{"formula": "Se atom replacing the N of an N dangling bond backed by two Si, near the Si3N4 interface on polar GaN faces", "case": "GaN(0001)/a-Si3N4, Ga face, interface 1, distance 5.4 Å into a-Si3N4", "xc": "HSE06", "remark": "one site in one model", "net spin moment of the cell at charge +1 [μB]": 1, "d(Se–Si), shortest bond of the Se atom, q = +1 [Å]": 2.264, "intrinsic atomic orbital (IAO) partial charge of Se in charge state +1 [e]": 0.02, "Hirshfeld spin on the main spin-bearing atom, Se, q = +1 [μB]": 0.54}